| crystal | space group | case | method | calculated E_g [eV] | lab value |
|---|---|---|---|---|---|
| MgFeSn | P4/nmm | spins up-up-down-down | TM | 0.00 | - |
| Ta₂SnO₆ | C2/c | - | r2SCAN | 2.45 | - |
| BaMn₂Al₂ | I4/mmm | - | HSE12 | 0.00 | - |
| ordered Mg₀.₅Cd₀.₁₂₅Hg₀.₁₂₅Zn₀.₂₅Se | Pm | - | HSE06 | 1.85 | - |
| PbSnCdSe₃ | I4mm | on the lattice of PbSnZnSe3 | PBEsol+SOC | 0.00 | - |
| zirconium disilicide | P6₄22 | on the lattice of TaSi2 | HSE12s | 0.00 | unstrained ZrSi2 (phase not stated): band gap 0 eV (metallic, no gap) |
| ordered Bi₂S₀.₅Se₀.₅Te₂ | R3m | +2% uniaxial strain along [11-20] | BEEF-vdW | 0.20 | - |
| gallium(II) oxide | Imm2 | - | HSE06 | 2.68 | - |